compound & space group & functional & result & experiment \\
\hline
orthorhombic silver sulfate & Fddd & r2SCAN shifted to the HSE06 gap & RI (long-wavelength limit) 1.80; ion-clamped dielectric constant 3.24; 589 nm refractive index 1.83; Δn(λ → ∞) 0.031; refractive-index anisotropy at 589 nm 0.035; Abbe's number 43 & refractive index 1.758 \\
MgVF5 & C2/c & r2SCAN+U shifted to the HSE06 gap & RI (long-wavelength limit) 1.47; ion-clamped dielectric constant 2.16; 589 nm refractive index 1.48; Δn(λ → ∞) 0.056; refractive-index anisotropy at 589 nm 0.060; Abbe's number 67 & - \\
Mn5Fe(PO4)6 & P1 & r2SCAN+U shifted to the HSE06 gap & RI (long-wavelength limit) 1.97; ion-clamped dielectric constant 3.87; 589 nm refractive index 2.23; Δn(λ → ∞) 0.074; refractive-index anisotropy at 589 nm 0.205; threshold energy for direct absorption of 1 per micrometer 2.14 eV & - \\
Pb3Ga10GeO20 & C2/m & r2SCAN shifted to the HSE06 gap & RI (long-wavelength limit) 1.93; ion-clamped dielectric constant 3.73; 589 nm refractive index 1.98; Δn(λ → ∞) 0.018; refractive-index anisotropy at 589 nm 0.018; Abbe's number 30 & - \\
SrZrF6 & Cmme & r2SCAN shifted to the HSE06 gap & RI (long-wavelength limit) 1.53; ion-clamped dielectric constant 2.34; 589 nm refractive index 1.54; Δn(λ → ∞) 0.020; refractive-index anisotropy at 589 nm 0.021; Abbe's number 85 & - \\
Ag3VS4 & P-43m & r2SCAN+rVV10 shifted to the HSE06 gap & RI (long-wavelength limit) 2.44; ion-clamped dielectric constant 5.95; 589 nm refractive index 2.93; threshold energy for direct absorption of 1 per micrometer 2.14 eV; calculated absorption onset relative to the band gap 0.38 eV; threshold energy for direct absorption of 10 per micrometer 2.40 eV & - \\
MgZnSn2As4 & I-4 & r2SCAN+rVV10 shifted to the HSE06 gap & RI (long-wavelength limit) 3.31; ion-clamped dielectric constant 11.0; 589 nm refractive index 4.06; Δn(λ → ∞) 0.005; refractive-index anisotropy at 589 nm 0.036; threshold energy for direct absorption of 1 per micrometer 1.05 eV & - \\
V3O5F & P-1 & r2SCAN+U shifted to the HSE06 gap & RI (long-wavelength limit) 2.96; ion-clamped dielectric constant 8.76; 589 nm refractive index 2.48; Δn(λ → ∞) 0.825; refractive-index anisotropy at 589 nm 0.624; threshold energy for direct absorption of 1 per micrometer 1.15 eV & - \\